First-principles data

With SOGGA, we obtain for the (010) surface plane of V11Cr (Cmmm, orthorhombic) (film 18.8 angstroms in thickness) a workfunction of 4.83 eV.